DFT results

PtZrS2Se2, nanosheet by WC → calculated energy gap 0.66 eV
NiPdGeSi in Pm, -2% uniaxial deformation along [100] by DFT-r2SCAN → a-axis length 5.364 Å, lattice parameter b 3.473 Å, cell parameter along the c axis 12.01 Å, theoretical density 7.894 g/cm^3, average nearest-neighbor distance ⟨dNN⟩ 2.360 Å, shortest Pd–X distance (X in the first shell) 2.377 Å